First-principles data

monoclinic Pd₅C₃Bi [C2/c]
functional: DFT-r2SCAN
formation energy from the elements: -0.04 eV per atom

orthorhombic RuOs₂O₆ [Pnnm], (1 1 1) surface
functional: DFT-r2SCAN
surface formation energy: 1.69 J m⁻²

Mn2Zn3Sb4 [P3m1]
functional: r2SCAN+rVV10
maximum local magnetic moment: 4.22 Bohr magnetons
magnitude of the spin polarisation P at the Fermi energy: 4 %

orthorhombic NdTiTe₃ [Pnma]
functional: HSE06+D3
cell volume per atom: 25.9 A^3/atom